First-principles data

## YRuGe2 (P21/m)
DFT (r2SCAN) results
average net Bader charge per Y atom: 1.72 e
average net Bader charge per Ru atom: -0.85 e
average net Bader charge per Ge atom: -0.43 e

## LaPtAu (C2/m)
DFT (r2SCAN) results
5d orbital population per Au atom (occupied states): 9.6
barycentre of the filled part of the Au 5d band referenced to the Fermi energy: -4.56 eV

## Pt2AuIn (P4/mmm, tetragonal)
DFT (r2SCAN) results
resistivity × MFP, worst axis: 31.1 ×10⁻¹⁶ Ω m²

## CaTiGeO5 (C2/c, monoclinic)
GW (G₀W₀@r2SCAN) results
theoretical E_g (direct): 5.06 eV
Z_VBM: 0.74
Z(CBM): 0.75
bandgap calculated with spin–orbit coupling (SOC): 5.01 eV
theoretical minimum direct band gap with spin-orbit coupling: 5.06 eV

## Rb3Dy3HfS8 (R-3m, rhombohedral)
r2SCAN+rVV10 results
V/N: 27.7 Å3/atom

## BaCd2 (Imma, orthorhombic)
DFT (r2SCAN) results
resistivity × MFP, worst axis: 34.0 ×10⁻¹⁶ Ω m²

## LaOS (Cmce)
r2SCAN shifted to the HSE06 gap results
n_a(589 nm): 2.19
real part of the refractive index for E ∥ b at 589 nm: 2.43
c-axis refractive index at 589 nm: 2.43

## Y6Ir2Ga (Immm, orthorhombic)
DFT (r2SCAN) results
ratio of absorption cross-section to particle volume for a small sphere suspended in water at wavelengths of 400 to 700 nm: 17 μm²/μm³
ratio of absorption cross-section to particle volume for a small sphere suspended in water at wavelengths of 700 to 1350 nm: 5.1 μm²/μm³

## Hf4CoP (P4/mcc, tetragonal)
DFT (r2SCAN) results
size of the Co NMR quadrupolar coupling C_Q: 8.94 MHz
highest Co NQR frequency: 1.92 MHz
principal EFG component V_zz at the P site: 7.48 ×10²¹ V/m²
phosphorus electric field gradient (EFG) asymmetry parameter: 0.00

## MgNiAl3 (Pnma, orthorhombic)
DFT (r2SCAN) results
enthalpy of formation: -0.30 eV atom⁻¹

## Sr4Zn3Si5 (P-6m2)
DFT (r2SCAN) results
enthalpy of formation: -0.48 eV atom⁻¹

## Rb3Na2US6 (C2/m)
r2SCAN+rVV10 results
N(E_F) including spin-orbit coupling: 0.79 per eV per atom

## Ti2RhIr5 (Pbam, orthorhombic)
DFT (r2SCAN) results
optical reflectivity R at 450 nm: 67 %
optical reflectivity R at 550 nm: 62 %
optical reflectivity R at 633 nm: 59 %
optical reflectivity R at 650 nm: 58 %

## CrPt2Au (P4/mmm, tetragonal)
DFT (r2SCAN) results
Cr 3d partial density of states at the Fermi level per eV per Cr atom: 0.90
Pt 5d partial density of states at the Fermi level per eV per Pt atom: 0.47
Au 5d partial density of states at the Fermi level per eV per Au atom: 0.12

## BaGaPO (P3m1, trigonal)
DFT (r2SCAN) results
E(VB) − E(VB−1): 0.00 eV

## Ca3Pd5Al6 (Pmmn, orthorhombic)
DFT (r2SCAN) results
Ca 3d partial density of states at the Fermi level per eV per Ca atom: 0.36
Pd 4d partial density of states at the Fermi level per eV per Pd atom: 0.19
Al 3p partial density of states at the Fermi level per eV per Al atom: 0.54

## MgZnSeS (R3m, rhombohedral)
DFT (r2SCAN) results
size of the Zn NMR quadrupolar coupling C_Q: 2.52 MHz
highest Zn NQR frequency: 0.756 MHz
principal EFG component V_zz at the Se site: -7.14 ×10²¹ V/m²
selenium electric field gradient (EFG) asymmetry parameter: 0.00
principal EFG component V_zz at the S site: 3.33 ×10²¹ V/m²
sulfur electric field gradient (EFG) asymmetry parameter: 0.00

## YRuCuSi2 (I-4m2, tetragonal)
DFT (r2SCAN) results
free-carrier plasma energy without interband screening: 3.77 eV
minimum Drude plasma frequency over polarization directions: 3.61 eV
ħω of the lowest plasmon: 16.71 eV
−ε_1/ε_2 at 633 nm: 0.13
solar absorptivity of the opaque material: 42 %
luminous transmittance T_lum for a 10 nm thin film: 34 %

## GaHCl2 (C2/c)
r2SCAN+rVV10 shifted to the HSE06 gap results
refractive index n for 589 nm light polarised at 28° to the c axis: 1.75
real part of the refractive index for E ∥ b at 589 nm: 1.77
RI at 589 nm (vibration direction 24° from a): 1.78

## La4SiPS2 (P2/m, monoclinic)
r2SCAN+rVV10 results
Im ε_inter at ħω = 0.5 eV: 2.0
Im ε_inter at ħω = 0.75 eV: 2.1
Im ε_inter at ħω = 1 eV: 4.5
Im ε_inter at ħω = 1.25 eV: 7.6
Im ε_inter at ħω = 1.5 eV: 7.5
Im ε_inter at ħω = 2 eV: 5.5

## Ba3ThS7 (Imm2)
r2SCAN+rVV10 results
average QTAIM atomic volume of Ba: 26.4 Å³
average QTAIM atomic volume of Th: 20.0 Å³
average QTAIM atomic volume of S: 29.8 Å³

## Pt2BrCl (R3m)
r2SCAN+rVV10 results
average net Bader charge per Pt atom: 0.29 e
average net Bader charge per Br atom: -0.20 e
average net Bader charge per Cl atom: -0.39 e

## FeB2 (P63/mmc, hexagonal)
DFT (r2SCAN) results
average QTAIM atomic volume of Fe: 9.1 Å³
average QTAIM atomic volume of B: 6.8 Å³

## Ni(ClO4)2 (R-3, rhombohedral)
r2SCAN+rVV10 results
saturation magnetisation μ_0M_s: 0.17 T